Calculated properties

When Rb$_{2}$Se$_{5}$ (No. 19) (lattice parameters set to Cs$_{2}$Se$_{5}$ values) is calculated with DFT-PBE, the mean distance to the closest neighbouring atom is 2.699 Å and the average distance from the Rb site to its first coordination shell is 3.874 Å. When WHfS2Te2 (P-6m2) (+1% biaxial strain in the (0001) plane, other dimensions held) is calculated with rev-vdW-DF2, the mean distance to the closest neighbouring atom is 2.660 Å, the shortest Hf–neighbor distance in the first coordination shell is 2.577 Å and the largest Hf–ligand distance in the first coordination shell is 2.577 Å. When FeCrSi$_{2}$ (No. 4) ([100] axis strained by +3%, remaining dimensions unchanged) is calculated with DFT-PBEsol, the mean distance to the closest neighbouring atom is 2.291 Å, the shortest Si–neighbor distance in the first coordination shell is 2.250 Å and the largest Si–ligand distance in the first coordination shell is 2.942 Å. We ran DFT-PBE on InGa$_{2}$P$_{3}$ (No. 156) (lattice parameters set to InGa$_{2}$As$_{3}$ values) and found that its mean distance to the closest neighbouring atom is 2.509 Å and its P-site bond length averaged over the 4 nearest neighbours is 2.557 Å. When HfZrTiN$_{3}$ (No. 156) ((0001)-plane biaxial strain: +3%, cell clamped out of plane) is calculated with DFT-PBEsol, the mean distance to the closest neighbouring atom is 2.234 Å, the shortest Zr–neighbor distance in the first coordination shell is 2.275 Å and the largest Zr–ligand distance in the first coordination shell is 2.335 Å. We ran DFT-PBEsol on Ag3Sb (P-6m2) (+2% biaxial strain in the (0001) plane, other dimensions held) and found that its mean distance to the closest neighbouring atom is 2.912 Å, its shortest Ag–neighbor distance in the first coordination shell is 2.852 Å and its largest Ag–ligand distance in the first coordination shell is 3.128 Å. We ran DFT (r2SCAN) on ordered Ta$_{0.4}$Nb$_{0.6}$C (No. 71) ([100] axis strained by +1.5%, remaining dimensions unchanged) and found that its mean distance to the closest neighbouring atom is 2.239 Å, its shortest Ta–neighbor distance in the first coordination shell is 2.236 Å and its largest Ta–ligand distance in the first coordination shell is 2.254 Å. When Zr$_{2}$HfSiO$_{8}$ (No. 119) (lattice parameters set to Zr$_{2}$TiSiO$_{8}$ values) is calculated with DFT-PBE, the mean distance to the closest neighbouring atom is 1.827 Å and the Hf-site bond length averaged over the 4 nearest neighbours is 1.897 Å. We ran DFT-PBEsol on ordered Ge$_{0.5}$Si$_{0.5}$O$_{2}$ (No. 31) (under +3% shear between [001] and [100]) and found that its mean distance to the closest neighbouring atom is 1.803 Å, its shortest Si–neighbor distance in the first coordination shell is 1.775 Å and its largest Si–ligand distance in the first coordination shell is 1.833 Å. We ran DFT-PBE on LiZnP (No. 216) ((001)-plane biaxial strain: +2%, cell clamped out of plane) and found that its mean distance to the closest neighbouring atom is 2.518 Å, its shortest Zn–neighbor distance in the first coordination shell is 2.518 Å and its largest Zn–ligand distance in the first coordination shell is 2.518 Å. When a 2D sheet of ordered W$_{0.5}$Mo$_{0.5}$Se$_{2}$ is calculated with DFT-PBE, the mean distance to the closest neighbouring atom is 2.543 Å, the out-of-plane distance between the outermost atoms is 3.349 Å, the lattice parameter along the a axis is 3.318 Å, the unit-cell edge length b is 5.749 Å and the Se-site bond length averaged over the 3 nearest neighbours is 2.544 Å. We ran DFT (r2SCAN) on Ti$_{2}$TaPd$_{3}$Si$_{3}$ (No. 38) (under +3% shear between [010] and [100]) and found that its mean distance to the closest neighbouring atom is 2.496 Å, its shortest Ta–neighbor distance in the first coordination shell is 2.640 Å and its largest Ta–ligand distance in the first coordination shell is 3.344 Å. We ran DFT-PBE on a 2D sheet of Hf$_{2}$SnS$_{5}$Se and found that its mean distance to the closest neighbouring atom is 2.558 Å, its out-of-plane distance between the outermost atoms is 3.282 Å, its lattice parameter along the a axis is 3.681 Å, its unit-cell edge length b is 19.23 Å and its Sn-site bond length averaged over the 6 nearest neighbours is 2.626 Å. When a 2D sheet of NbMoSe$_{4}$ is calculated with DFT-PBE, the mean distance to the closest neighbouring atom is 2.564 Å, the out-of-plane distance between the outermost atoms is 3.376 Å, the lattice parameter along the a axis is 3.405 Å, the unit-cell edge length b is 5.898 Å and the Nb-site bond length averaged over the 6 nearest neighbours is 2.596 Å. We ran DFT-PBEsol on PbGe3 (R3m) (on the lattice of SnGe3) and found that its mean distance to the closest neighbouring atom is 2.493 Å and its Pb-site bond length averaged over the 4 nearest neighbours is 2.633 Å. We ran DFT-PBEsol on Ge$_{5}$Si$_{7}$ (No. 1) (lattice parameters set to Sn$_{5}$Si$_{7}$ values) and found that its mean distance to the closest neighbouring atom is 2.523 Å and its Ge-site bond length averaged over the 4 nearest neighbours is 2.570 Å.